DFT results

At the DFT-r2SCAN level, BaNaSF (space group P4/nmm) shows a theoretical band gap Eg of 3.9 eV.
According to HISS, the (010) facet of barium indium germanide Ba₃In₄Ge₂ (space group C2/m) (film 4.8 angstroms in thickness) has a theoretical band gap Eg of 0.0 eV.
At the DFT-HSE06 level, the (110) facet of La-Y-Ru-Pd compound LaYRuPd (space group F4̄3m) (film 4.9 angstroms in thickness) shows a theoretical band gap Eg of 0.0 eV.
At the HISS level, the (010) surface of MgZn3SeTe3 (space group Cm) (10.7 Å film) shows a theoretical band gap Eg of 3.1 eV.
According to DFT (LDA), the cesium gold phosphide Cs₅AuP₂ (space group R3̄m) (remark: doubtful: the result may owe much to the strain of another method's geometry) has a theoretical band gap Eg of 0.7 eV.
At the BEEF-vdW level, the (101̄0) facet of calcium rhodium gallium germanide Ca₃RhGa₃Ge₂ (space group P6̄2m) (film 11.9 angstroms in thickness) shows a theoretical band gap Eg of 0.0 eV.
According to DFT-r2SCAN, the (112̄0) facet of Ir-Co-Ni compound IrCo₄Ni₂ (space group R3m) (film 3.8 angstroms in thickness) has a theoretical band gap Eg of 0.0 eV.
According to PBEsol+DMFT, Mn₂CrCGe (space group I4/mcm) has a theoretical band gap Eg of 0.0 eV.
According to DFT-HSE06, Hf₅C₄N (space group C2/m) has a theoretical band gap Eg of 0.0 eV.
At the HISS level, the (112̄0) facet of lanthanum iron palladium oxide La₂FePdO₆ (space group R3̄) (film 5.6 angstroms in thickness) (remark: not the ground state) shows a theoretical band gap Eg of 1.7 eV.
At the HSE12 level, the Ta-W-Au compound Ta₅WAu₂ (space group P4̄m2) shows a theoretical band gap Eg of 0.0 eV.
According to DFT-HSE06, the molybdenum ruthenium silicide MoRu₃Si₂ (space group P4/mmm) has a theoretical band gap Eg of 0.0 eV.
At the r2SCAN+SOC level, the hafnium titanium telluride HfTi₂Te₆ (space group P3̄1m) shows a theoretical band gap Eg of 0.0 eV.
According to SOGGA, Rh₄Co₄Hg₄Al₃Ga (space group P4̄3m) has a theoretical band gap Eg of 0.0 eV.
At the HSE12s level, a film with its surfaces parallel to the (0001) planes of Rh-Co compound Rh₂Co (~13 Å slab cut parallel to {111} of the cubic parent structure, with Ag occupying the outermost Rh sites) shows a theoretical band gap Eg of 0.0 eV.
At the DFT (LDA) level, a (110) film of Sr2AuBi (about 8 Å thick, with As for the outermost Bi) (remark: doubtful: the gap is so narrow that the bands may be crossed or inverted) shows a theoretical band gap Eg of 0.1 eV.